First-principles data

r2SCAN run on Sc3GeB (Pm-3m, No. 221) finished: calculated VBM–CBM gap = 0.0 eV